Simulation summary

The band of the O-H stretch of weakly hydrogen-bonded OH bonded to Si (the higher in wavenumber of 2 such; 2 modes per cell) at the reacting site before the step O-SiMe3* + AlCl3 → O-AlCl2* + SiMe3Cl (earlier: SiMe3(NMe2) binds at O-H and loses NMe2 as HNMe2) on α-cristobalite SiO₂(101) surface with 4.9 single silanol groups per nm² (1.6 nm² per periodic cell) was studied in r2SCAN+rVV10 (remark: such values missed their lab check in r2SCAN+rVV10), where its intensity-weighted mean harmonic frequency equals 3751 cm^-1 and its harmonic frequency ω of the deuterated analog (D for H) equals 2732 cm^-1.